Simulation summary

Pd2Te2SeS, B substituting for Se in a sheet, 1 in 4
functional: rVV10
substitution energy: 2.56 eV

CmO2 (space group Fm-3m), substitutional Ta impurity at the Cm site, sublattice concentration 1/8
functional: HSE
net spin moment of the cell: 43 μB
largest spin moment on one atom: 6.357 μB

Co1 Rh1 W2 (space group P1)
functional: r²SCAN
density of states within about 0.4 eV of the Fermi level: 0.784 states/eV per atom

CoTeI (space group C2/m), sheet, 2 layers
functional: r2SCAN+rVV10
cleavage energy: 0.30 J/m²

In5GaP3As3 (space group Pm), Al substituting for In (site 2 of 5), 1 in 10
functional: LC-ωPBE
calculated widest gap near the Fermi level: 5.863 eV
calculated gap between filled and empty levels: 5.863 eV

Bi1 La3 Sb3 Y1 (space group Amm2)
functional: r²SCAN
density: 6.528 g/cm³
mean distance to the nearest neighbour: 3.214 Å
lattice constant a: 4.598 Å
lattice constant b: 13.00 Å
lattice constant c: 9.190 Å
mean distance from Sb to its 6 nearest neighbours: 3.244 Å

C6 Nb1 Ta4 V1 (space group P-3m1), neutral vanadium on the Ta site (site 1 of 2), supercell size: 48 atoms, reference: pure elements
functional: r2SCAN+SOC
formation energy: 0.36 eV

Bi4 Cu1 Te7 (space group P-3m1), substitutional Sn impurity at the Bi site (site 2 of 2), sublattice concentration 1/12
functional: rVV10
substitution energy: 0.04 eV

B1 Fe1 Ni1 (space group Ima2)
functional: GGA-PBEsol
density: 7.977 g/cm³
mean distance to the nearest neighbour: 2.117 Å
lattice constant a: 4.196 Å
lattice constant b: 5.003 Å
lattice constant c: 4.972 Å
mean distance from Fe to its 15 nearest neighbours: 2.462 Å

Br1 Rh1 Te1 (space group C2/m)
functional: TASK
calculated smallest direct gap: 1.073 eV

Cd1 Mg4 Te6 Zn1 (space group Cm)
functional: r²SCAN
mean distance from Zn to its 4 nearest neighbours: 2.691 Å
mean distance from Mg to its 4 nearest neighbours: 2.793 Å

Hf2 Nb1 O8 Sc1 (space group C2), substitutional N impurity at the O site (4-fold site), sublattice concentration 1/16
functional: GGA-PBEsol
substitution energy: 5.16 eV